Computed values

We ran optB88-vdW//rev-vdW-DF2 on the reaction Ti(CH3CH(CH3)O)* + H* → Ti* + CH3CH(CH3)OH* on Al-terminated γ-TiAl(110) (remark: the same calculation in rev-vdW-DF2 missed its lab check; the saddle is only one stage's, and another may be higher; DFT didn't follow the whole path) and found that its activation barrier from the separately adsorbed reactants is 2.28 eV. When the reaction Cu(hfac)* → Cu(CF3C(O)CC(CF3)O)* + H* on Al-terminated θ-CuAl2(001) (hfac: hexafluoroacetylacetonate) is calculated with harmonic transition-state theory on rev-vdW-DF2 (remark: this method missed its lab check on barriers; the barrier may be too low, as DFT didn't follow the whole path), the log10 of the forward rate constant in s⁻¹ (200 °C) is -7.6, the log10 of the forward rate constant in s⁻¹ (300 °C) is -3.8, the log10 of the forward rate constant in s⁻¹ (400 °C) is -1.2 and the log10 of the backward rate constant in s⁻¹ (300 °C, per site at unit coverages) is 3.2. We ran PBEsol at r2SCAN's lattice on the H_i-Sc_Hf complex in HZO (HfZrO4) in Pc, no. 7 (polar orthorhombic phase, Hf and Zr in alternate (001) planes, charge 0, C1 symmetry, local vibrational mode: the highest of 3, mainly a stretch of O-H) and found that its harmonic wavenumber is 3424 cm-1. When the reaction SiH3CH3(g) → SiH2CH3* + H* (dissociative adsorption) at the two atoms of one dimer (bare Ge and bare Ge) on clean Si(001)-2×1 whose outermost atomic layer is Ge (2.36 nm² cell) is calculated with RPBE//r2SCAN+rVV10 (remark: not checked against measurements), the adsorption energy before reaction (negative if bound) is 0.15 eV and the reaction energy (from the separated reactants to the product) is -0.86 eV. We ran harmonic transition-state theory on r2SCAN+rVV10//rev-vdW-DF2 on the reaction Mo(EtCp)* → Mo* + (EtCp)* on Mo(110) (remark: the same calculation in rev-vdW-DF2 missed its lab check on barriers) and found that its log10 of the forward rate constant in s⁻¹ (200 °C) is 9.1, its log10 of the forward rate constant in s⁻¹ (300 °C) is 9.8, its log10 of the forward rate constant in s⁻¹ (400 °C) is 10.3 and its log10 of the backward rate constant in s⁻¹ (300 °C, per site at unit coverages) is 9.9. We ran collision theory for hard spheres 5 Å across on the gas-phase oxidative addition Ru(cymene) + SiH4 → RuH(cymene)(SiH3) (cymene: p-cymene) (remark: not checked against measurements; no saddle was found, and the real rate may be far lower; needs a change of spin, so may be far slower; may be far slower at low pressure) and found that its log10 of an upper bound on the rate constant in cm³ molecule⁻¹ s⁻¹ (100 °C, triplet path, high-pressure limit) is -9.4, its log10 of an upper bound on the rate constant in cm³ molecule⁻¹ s⁻¹ (200 °C, triplet path, high-pressure limit) is -9.3, its log10 of an upper bound on the rate constant in cm³ molecule⁻¹ s⁻¹ (300 °C, triplet path, high-pressure limit) is -9.3 and its log10 of an upper bound on the rate constant in cm³ molecule⁻¹ s⁻¹ (400 °C, triplet path, high-pressure limit) is -9.3. When RuCp2 adsorbed on GaN(0001), with OH on three in four of the top Ga atoms and H2O on the rest (coverage 0.95 per nm², intact) is calculated with r2SCAN+rVV10 (remark: the slab has an unscreened polarization field; the surface is metastable, as it has a lower form), the net Bader charge on the adsorbate is 0.01 e and the vacuum level shift on adsorption is -0.13 eV. We ran ωB97X-D3(BJ) on gaseous SeCl(OiPr) (name: chloro(isopropoxo)selenium) and found that its Hirshfeld charge on the Se atom is 0.19 e, its Hirshfeld charge on the Cl atom is -0.13 e and its Hirshfeld charge on the isopropoxo ligand is -0.07 e. We ran PBE0-D3(BJ) on gaseous Zn(iBu)2 and found that its Zn-C distance (centre to ligand) is 1.947 Å, its intrinsic atomic orbital charge on the central Zn is 1.14 e and its Bader charge on the central Zn is 0.80 e. When ring-opening reaction of cyclo[C(CC)CHCH(O)CHCH]* to adsorbed CHCHCH(O)CHCCC over Ru(10-11) is calculated with RPBE//rev-vdW-DF2, the activation barrier from the adsorbed reactant is 1.13 eV. We ran rev-vdW-DF2 on atomic H adlayer on Si-terminated NiSi2(111) (1.15 nm² cell) (remark: the surface itself rearranges) and found that its work function (15.6 per nm²) is 4.55 eV, its mean Bader charge per adsorbate (15.6 per nm²) is -0.52 e, its work function (18.2 per nm²) is 4.52 eV, its mean Bader charge per adsorbate (18.2 per nm²) is -0.52 e, its work function (23.4 per nm²) is 4.57 eV and its mean Bader charge per adsorbate (23.4 per nm²) is -0.54 e. When gaseous Ru(Me-amd)2 (name: bis(N,N'-dimethylacetamidinato)ruthenium) is calculated with r2SCAN-D4//ωB97X-D3(BJ) (remark: not checked against measurements), the vertical ionization energy is 5.95 eV. When Li7Sn2 in Cmmm, no. 65 (r2SCAN structure, axes c < a < b) is calculated with LAK, the product ρλ of resistivity and mean free path (constant mean free path, along a) is 51.9 ×10⁻¹⁶ Ω m², the product ρλ of resistivity and mean free path (constant mean free path, along b) is 115 ×10⁻¹⁶ Ω m², the product ρλ of resistivity and mean free path (constant mean free path, along c) is 27.1 ×10⁻¹⁶ Ω m² and the product ρλ of resistivity and mean free path (constant mean free path, from the conductivity's mean over directions) is 46.3 ×10⁻¹⁶ Ω m². We ran DFT-HSE06 on C on Si's site in α-quartz SiO2 in P3221 (charge +1, spin 1/2, about C1 symmetry, nucleus: Si with 4 O at 1.61 to 1.62 Å, 4.18 Å from the atom with the most spin) and found that its net spin on the atom (in its Voronoi cell) is 0.000 electrons. We ran LDA on r2SCAN+rVV10 geometries on the 180° wall between polar domains on the (21-30) plane of wurtzite SiC (an IDB* with a kink every 2½ cells, whose step moves those kinks, at +4% biaxial strain across the polar axis) (remark: not checked against measurements) and found that its wall energy is 444.3 mJ/m² and its barrier for the whole wall to move one step is 309.0 mJ/m². When the initial uptake of bis(ethylcyclopentadienyl)ruthenium after the inhibitor bis(dimethylamino)dimethylsilane (100 Pa; a full layer wherever it stays) on bare Mo(110) versus methylated amorphous SiO2 (a model of SiOCH), with 2.8 Si-CH3 and 1.4 OH per nm² (precursor at 10 Pa) is calculated with transition-state theory on r2SCAN+rVV10 (no better than guessing on published processes) (remark: this method missed its lab check on sticking probabilities; first steps on ideal surfaces, not a film's selectivity; one patch of a glass that a learned potential made; the slab may have a lower form; this approach missed its lab check on selectivity; uptake on Mo(110) may be too high; uptake on SiOCH may be too high), the log10 of the uptake rate on Mo(110) over that on SiOCH (150 °C) is 21.7, the log10 of the uptake rate on Mo(110) over that on SiOCH (250 °C) is 16.4 and the log10 of the uptake rate on Mo(110) over that on SiOCH (350 °C) is 13.1. When Si on Cu's site in Cu in Fm-3m is calculated with RPBE (remark: the same calculation in PBEsol missed its lab check), the isotropic principal value of the elastic dipole (positive if it expands the crystal) is 0.2 eV. When Ti on Hf's site in monoclinic HfO2 in P21/c is calculated with DFT-HSE06 (remark: less sure for a partly filled d or f shell; the host's gap may be too narrow; this method missed its lab check), the transition level above valence band (0/-1) is 3.71 eV, the transition level below conduction band (0/-1) is 1.97 eV, the transition level above valence band (-1/-2) is 5.33 eV and the transition level below conduction band (-1/-2) is 0.36 eV. We ran ωB97M-V/SMD//B3LYP-D4 on the aqueous cleavage of the Si-C bond of Si(OH)3-CH2SiH3 (a cluster model of SiC or SiCO) by two HF (3 further explicit waters, etchant at 1 mol/L, its parts already together, associative path) (remark: this method missed its lab check) and found that its Gibbs energy barrier at 25 °C (largest rise from the reactants or any minimum reached first) is 164.6 kJ/mol and its log10 of the Eyring rate per bond in s⁻¹ (25 °C, 1 mol/L of preassociated etchant) is -16.0. When an O atom (bonded to 1 In and 2 Ga; 3.83 Å from the defect) at interstitial H (charge +1; as a hydroxyl; nearest metals Ga at 2.3 Å, Ga at 2.5 Å, Zn at 2.6 Å, In at 2.7 Å and Zn at 3.2 Å) in a-InGaZnO (In:Ga:Zn = 2:2:1) is calculated with DFT-r2SCAN (remark: such values missed their lab check; a learned potential made the glass), the quadrupole coupling C_Q of ¹⁷O is 3.94 MHz and the field-gradient asymmetry η is 0.30. We ran r2SCAN+rVV10 on 1,3-diisopropylimidazol-2-ylidene adsorbed on a-Al2O3 with a surface OH coverage of 7.2 per nm² (2.22 nm² cell) (remark: one patch of a glass that a learned potential made; the slab has a lower form) and found that its change in the cell's dipole moment on adsorption (positive if its positive end points outward) is 0.95 e Å, its zero-point correction to the adsorption energy is 0.10 eV and its harmonic entropy of adsorption (250 °C, 1 bar) is -210 J/(mol K). We ran rev-vdW-DF2//r2SCAN+rVV10 on the etch step *AlCl2 + *Cl → AlCl3(g) (the Al is an adatom, and takes Cl from the terrace) on Al(111) bearing 0.9 terrace Cl per nm² (1.10 nm² cell) (remark: not checked against measurements) and found that its reaction energy (to the separated products) is 0.96 eV, its reaction energy (to the adsorbed products, before desorption) is -0.26 eV and its desorption energy of the gaseous product is 1.22 eV. We ran PBEsol + non-self-consistent spin-orbit coupling on a free-standing 0.45 nm thick (111) film of Pt in Fm-3m (2 atomic layers, 300 K, current along [10-1]) (remark: not checked against measurements) and found that its ballistic conductance per width is 10.5 G₀/nm, its ballistic conductance per cross-sectional area is 1.80 ×10¹⁵ S/m², its ratio to the bulk's ballistic conductance per area is 1.02 and its ratio to the bulk's conductivity (at the same constant relaxation time) is 0.977. When a Ga atom (with a share of the trapped electrons; neighbours O at 1.82, 1.95 and 1.95 Å; nearest metal Zn at 2.81 Å; 1.39 Å from the defect) at an O vacancy (charge 0; the missing O was bonded to 2 In, 1 Ga and 1 Zn; nearest metals Ga at 1.4 Å, In at 2.0 Å, Zn at 2.5 Å, In at 2.7 Å and Zn at 3.2 Å) in InGaZnO4 in the amorphous state is calculated with DFT-r2SCAN (remark: a learned potential made the glass), the gain of s electrons in the atom's sphere (relative to the same atom without the defect) is 0.10.